- adsorbate-free InP(001)-2×4 with mixed dimers, reaction SbH3(g) → SbH2* + H* (dissociative adsorption; SbH2 goes to the In atom and H to the P atom) at the two atoms of one dimer (bare In and bare P), 2.77 nm² cell: r2SCAN+rVV10 product bond length r(Sb–In) for the newly formed bond 2.82 angstrom, product bond length r(H–P) for the newly formed bond 1.42 angstrom
- a 6-atom Pt cluster on monolayer MoSe2, lowest heaped or upright form: r2SCAN+rVV10 closest Pt···Pt contact within the cluster 2.49 angstrom, distance to the nearest surface Se atom 2.31 angstrom, Bader net charge on the supported cluster (positive = electron-deficient) -0.29 e, total Hirshfeld spin moment of the cluster 1.8 μ_B, E_adh (vs. isolated cluster at its as-adsorbed geometry, positive if bound) 5.40 eV